Calculated properties

Q: What does r²SCAN, from the Fermi surface give for Cu6Al5 (Cmmm)?
A: The mean plasma frequency is 6.25 eV.

Task: estimate the r²SCAN, from the Fermi surface result for CoCu3Al4 (Im-3m).
Answer: mean plasma frequency 5.81 eV